Simulation summary

[r2SCAN+rVV10] Ni2CuAl3 in Cmmm, #65, at p = 10 GPa: N(E) within ~0.2 eV of EF = 0.244 states/eV per atom
[r2SCAN-L] CaPdAuGa2 in I-4m2, #119: N(E) within ~0.2 eV of EF = 0.436 states/eV per atom
[r2SCAN+SOC] ScLaPt2Al2 in P-3m1, at 12 GPa: N(E) within ~0.2 eV of EF = 0.504 states/eV per atom
[mBEEF] PtNi2Si4 in R-3m, #166, at p = 9 GPa: N(E) within ~0.2 eV of EF = 0.245 states/eV per atom
[PBEsol] ordered Sn0.2Si0.8 in Imma, #74, with the lattice vectors of GeSi4: N(E) within ~0.2 eV of EF = 0.124 states/eV per atom
[HSE12s] Nb2V3Al in R-3m, #166, under biaxial strain of +2.4% in the (11-20) plane: N(E) within ~0.2 eV of EF = 0.808 states/eV per atom, strain energy = 11.56 meV per atom, mean in-plane normal stress in the tension-positive convention = 4.900 GPa
[SCAN] ordered RhCd0.5Hg1.5 in Cmmm, #65, +3% uniaxial deformation along [010]: N(E) within ~0.2 eV of EF = 0.384 states/eV per atom
[r2SCAN+rVV10] Pb2Fe2OS2F2 in I4/mmm, #139 (remark: doubtful: the run may have ended in a false, metastable or unconverged electronic or spin state): N(E) within ~0.2 eV of EF = 0.230 states/eV per atom, spin polarization near the Fermi level = -99.89 %
[rSCAN] V3Cu in Cmmm, at 10 GPa: N(E) within ~0.2 eV of EF = 0.832 states/eV per atom, average Fermi velocity = 3.573 10⁵ m/s
[PBEsol+D3(BJ)] PbZn4Te3Se2 in C2/m, #12: N(E) within ~0.2 eV of EF = 0.176 states/eV per atom
[PBEsol] LaNiCuSi2 in I-4m2, #119, with the lattice vectors of ZrNiCuSi2: N(E) within ~0.2 eV of EF = 0.579 states/eV per atom, unscreened plasma energy averaged over polarisation directions = 4.601 eV, free-carrier plasma energy in the ab plane = 4.263 eV, intraband plasma energy for polarisation parallel to the c axis = 5.210 eV, orientation-averaged ρλ product = 10.52 10⁻¹⁶ Ω m², ρ0λ within the basal plane = 10.64 10⁻¹⁶ Ω m²
[r2SCAN] Sc3Ge in Pm-3m, #221: N(E) within ~0.2 eV of EF = 1.853 states/eV per atom, average Fermi velocity = 2.072 10⁵ m/s, unscreened plasma energy averaged over polarisation directions = 3.855 eV, orientation-averaged ρλ product = 9.100 10⁻¹⁶ Ω m²
[PBEsol] CaY3Pt4Zn2 in C2, #5: N(E) within ~0.2 eV of EF = 0.561 states/eV per atom, Hill-averaged shear modulus GH = 39.72 GPa, Young's modulus E in the Hill approximation = 106.7 GPa, Poisson's ratio νH in the Hill approximation = 0.343, polycrystalline longitudinal sound velocity = 4.063 km/s, polycrystalline shear wave velocity = 1.986 km/s
[r2SCAN] ZrNi2Cu3 in P6/mmm, #191: N(E) within ~0.2 eV of EF = 0.507 states/eV per atom
[r2SCAN] TiWGe in I4mm: N(E) within ~0.2 eV of EF = 0.399 states/eV per atom, average Fermi velocity = 3.459 10⁵ m/s, unscreened plasma energy averaged over polarisation directions = 3.181 eV, free-carrier plasma energy in the ab plane = 2.916 eV, intraband plasma energy for polarisation parallel to the c axis = 3.653 eV, orientation-averaged ρλ product = 19.68 10⁻¹⁶ Ω m²
[r2SCAN] MgTaCu4 in F-43m, #216: N(E) within ~0.2 eV of EF = 0.620 states/eV per atom, unscreened plasma energy averaged over polarisation directions = 3.463 eV, orientation-averaged ρλ product = 13.73 10⁻¹⁶ Ω m²
[AM05] Cd4Co in I4/m: N(E) within ~0.2 eV of EF = 0.506 states/eV per atom
[PBEsol+SOC] Gd2MnFe2 in Immm, at 7.5 GPa: N(E) within ~0.2 eV of EF = 1.049 states/eV per atom, highest spin magnetic moment among all atomic sites = 6.841 Bohr magnetons, highest atom-resolved orbital moment mL in absolute value = 0.020 Bohr magnetons
[HSE06] Zr2CdC in P6_3/mmc, #194: N(E) within ~0.2 eV of EF = 0.447 states/eV per atom
[r2SCAN+rVV10] La2NiO2 in I4/mmm, #139 (remark: doubtful: the cell's symmetry or starting geometry may have kept it from a lower structure): N(E) within ~0.2 eV of EF = 0.338 states/eV per atom, spin polarization near the Fermi level = -6.05 %, highest spin magnetic moment among all atomic sites = 0.876 Bohr magnetons
[r2SCAN] Zr3SiS in Cmcm, #63: N(E) within ~0.2 eV of EF = 0.413 states/eV per atom
[SCAN+rVV10] GaAl3AsBi3 in P3m1, #156: N(E) within ~0.2 eV of EF = 0.059 states/eV per atom
[HSE06] NbSiC2 in R3m, #160: N(E) within ~0.2 eV of EF = 0.353 states/eV per atom, average Fermi velocity = 3.930 10⁵ m/s
[HSE06] BaPdSnSi2 in I4mm, #107: N(E) within ~0.2 eV of EF = 0.309 states/eV per atom